Simulation summary

breakdown of (CH3)2NNH2* into N(CH3)2* and NH2* on an Mo(110) surface carrying a preadsorbed O layer of 10.7 atoms per nm² (A = 1.12 nm²) was studied in r2SCAN+rVV10//rev-vdW-DF2 (remark: the same calculation in rev-vdW-DF2 missed its lab check on clean surfaces' barriers; the layer rearranges into a higher form than its reference, and a lower one may exist; the layer has a lower arrangement that the search missed), where its barrier height from the adsorbed reactant to the transition state equals 0.83 eV. Within PBE0-D3(BJ) on r2SCAN+rVV10 geometries, the reaction Si-C + CH3OH → Si-OCH3 + H-C of one molecule with one Si-C bond in hydrogenated amorphous SiC with 42 atomic percent hydrogen (simulated as Si40C44H60) (at one 1.89 Å Si–C bond chosen for a low-energy product, with the attacked Si bonded to 4 C and the leaving C bonded to 1 H and 3 Si at 84°, 113° and 116° to the bond) (remark: the same calculation in r2SCAN+rVV10 missed its lab check on reaction energies; the glass is a bond-switching model) is found to have an energy of the product minus that of the free molecule plus the empty glass of -1.65 eV. Within RPBE//r2SCAN+rVV10, the etch step (*Si)(*SiH)SiBr2 → the surface without it + SiBr2(g) (SiBr2 leaving; once the site has reacted with 1 HBr) on H-covered Si(110) with one adatom bound to each topmost Si (simulation box with 1.25 nm² in-plane area) (remark: r2SCAN+rVV10 missed its lab check on desorption) is found to have a reaction energy (products separated) of -0.24 eV and a desorption energy of the gas-phase product of -0.17 eV. An O atom (neighbours Zn at 1.86 Å (which has 4 O), Zn at 1.87 Å (4 O), Zn at 1.93 Å (4 O)) in amorphous mixed oxide of indium, gallium and zinc in the atomic proportions 1:3:6 (non-defective cell, melt-quench realization 8, spectrum broadened by 1 eV, photon energies calibrated using the experimental ZnO peak) was studied in LAK with a full core hole on r2SCAN geometries (remark: not checked against measurements; a learned potential made the glass), where its O K-edge XAS peak cross-section (1st of 3 peaks) equals 1.05 Mb, its peak absorption cross section at the oxygen K edge (2nd peak out of 3) equals 0.64 Mb and its O K-edge XAS peak height (absolute cross section, 3rd of 3 peaks) equals 0.50 Mb. Within rev-vdW-DF2, CH$_3$CH$_2$OH_ad on the rhodium (111) facet already bearing Cp ligands at a surface density of 1.9 nm⁻² (slab area 1.57 × 10⁻¹⁴ cm² per cell) (remark: this method missed its lab check on clean surfaces) is found to have a surface binding energy of the adsorbate, E$_b$ (negative if bound) of -0.63 eV. the reaction Cu(CF2C(O)CHC(CF3)O)(hfac)* → Cu(hfac)* + CF2C(O)CHC(CF3)O* on Al/Cu-terminated η2-CuAl(001) (axes b < c < a) (hfac: hexafluoroacetylacetonate) was studied in optB88-vdW//rev-vdW-DF2 (remark: this method puts whole depositions too far uphill), where its ΔE$_{rxn}$ (species adsorbed separately) equals -1.09 eV. Within DFT (PBEsol), Ir_1 on Pd(100) is found to have a d$_{min}$(adatom–Pd) at the saddle point of the lowest-energy hopping path of 2.36 angstrom, a vertical distance above the clean surface's outermost atom at the saddle of the minimum-barrier hop of 1.67 angstrom, a Bader charge at the saddle point of the lowest-barrier hop of -0.03 e and an absolute value of the Hirshfeld-projected spin moment on the adatom, easiest-hop TS of 1.45 μB. a Pca2_1 ZrO$_2$ (001) slab in vacuum (6 cation layers) (c-axis polarization, (1×2) surface cell, passivated with 2 OH⁻ at the positive polar face and 2 H⁺ at the negative polar face, 1 Ta on Zr sites plus 1 N on O sites in a 53 Å² cell, dopants mid-film) was studied in LDA on r2SCAN+rVV10 geometries (remark: not checked against measurements), where its Ta incorporation energy (source: monoclinic TaON, sink: monoclinic ZrO$_2$) equals 0.552 eV per Ta.